DFT results

bis(1-dimethylamino-2-methyl-2-propoxo)tin adsorbed on bare Cu(111), molecularly adsorbed at 0.67 per nm² by r²SCAN+rVV10 (remark: partly dissociated, with a bond stretched by over 18%) => shortest bond length between an Sn atom of the adsorbate and an Cu atom of the surface 2.48 Å, shortest bond length between an N atom of the adsorbate and an Cu atom of the surface 2.32 Å, shortest bond length between an O atom of the adsorbate and an Cu atom of the surface 2.19 Å, largest-magnitude change in Sn-N bond length on adsorption (signed) 1.667 Å, largest-magnitude change in C-O bond length on adsorption (signed) 0.026 Å, largest-magnitude change in Sn-O bond length on adsorption (signed) -0.016 Å